DFT results

Within DFT-r2SCAN, NaNd(CO3)2 (space group Pmc21) is found to have a G-modulus of 23 GPa and a Young's modulus of 59 GPa.
Within RPBE, a BaSrSb3(101) slab (space group Pnna) (remark: on (101), N next to Ba and Sr, H to Sb and Sr) is found to have a dissociative adsorption barrier of gas-phase NH3 (RPBE) of 0.78 eV, a dissociation barrier of adsorbed NH3 (RPBE) of 1.38 eV and an ETS for NH3 dissociation in RPBE of 0.784 eV.
lithium orthogermanate (space group Cmcm) was studied in DFT-r2SCAN, where its ΔHf equals -2.15 eV per atom.
The point defect H_i in SnSe5 (space group C2/m) was studied in r2SCAN+rVV10, against HSE06's band edges, where its E_f(H_i⁺, EF = E_VBM) equals 0.43 eV.
Within DFT-r2SCAN, CaMo2O4 (space group I-4m2) is found to have a min. optical phonon freq. (Γ point) of 121 cm-1.
Within DFT-r2SCAN, Hf2TaGe2 (space group P4/mbm) is found to have a volumetric mass density of 12.70 g/cm3, a cohesive energy of the solid of 6.39 eV per atom and a density of states at the Fermi level of 0.333 per eV per atom.
Within DFT-r2SCAN, a Mg3Ag4Sn(112) slab (space group P4/mmm) is found to have a work function φ of 4.17 eV.
Within DFT-r2SCAN, the neutral point defect V_Ni in CaCu5-type lanthanum pentanickel (nickel-rich environment) is found to have a formation energy E_f of 0.83 eV.
Bi2Se2S (space group R-3m) was studied in DFT-HSE06, where its calculated electronic band gap equals 0.87 eV.
Within DFT-r2SCAN, Sr2PtZn3 (space group Cm) is found to have a volumetric mass density of 6.63 g/cm3, an energy relative to competing phases of 25 meV/atom, a cohesive energy of the solid of 2.77 eV per atom and a density of states at the Fermi level of 0.57 per eV per atom.
Within DFT-r2SCAN, a Cu2ZnSiTe2Se2(100) slab (space group C2) is found to have a surface energy per unit area of 0.36 J/m2.
Mg2Al2O5 (space group Ima2) was studied in r2SCAN+rVV10, where its V/N equals 9.6 Å³/atom.
Within r2SCAN+rVV10, beta-gallium(III) oxide is found to have a ΔHf of -2.15 eV per atom. When Ga2O3 (C2/m) is measured, the formation enthalpy is -1083.5 kJ/mol (298 K).
Within r2SCAN+rVV10, CuZn7 (space group P-6m2) is found to have a V/N of 13.4 Å³/atom.
ZnTi4N3 (space group P63/mcm) was studied in DFT-r2SCAN, where its V/N equals 11.2 Å³/atom.
Within r2SCAN+rVV10, TiGeTe6 (space group C2/m) (non-spin-polarized) is found to have a calculated smallest valence-to-conduction band separation at the same k-point of 0.51 eV.
Tl2GeO3 (space group Cmc21) was studied in a search for hops corrected in HSE06 (with a learned potential, which alone relaxed some or all structures) (remark: here with no correction for the supercell's size), where its HSE06-calculated migration energy Em of Cu_i along the easiest route equals 0.603 eV.
Within DFT-r2SCAN, NaZr3N4 (space group Cmmm) is found to have a V/N of 12.2 Å³/atom.
Sn8Po(CN)(SCN)7F8 (space group Cm) was studied in r2SCAN+rVV10, where its calculated band gap with SOC equals 2.14 eV.
Sc5As4Te (space group Immm) was studied in r2SCAN+rVV10, where its magnetic moment equals 0.00 μB/atom.
an AgCu7Ga8O16(120) slab (space group P1) was studied in DFT-r2SCAN (remark: may be polar), where its surface energy per unit area equals 0.94 J/m2.
Within DFT-r2SCAN, a Sr9Ca17CdO27(11-20) slab (space group R3m) is found to have a surface energy per unit area of 1.46 J/m2.
Within r2SCAN+U, ilmenite-type ZnTiO3 (space group R-3) is found to have an incompressibility of 194 GPa.
Within HSE06 (on a learned potential's structures, which DFT didn't relax again where its forces were small, with any size correction from that potential's own relaxations, and in HSE06's lattice), cadmium metagermanate (space group C2/c) is found to have a HSE06-calculated migration energy Em of Cu_i along the easiest route of 0.718 eV.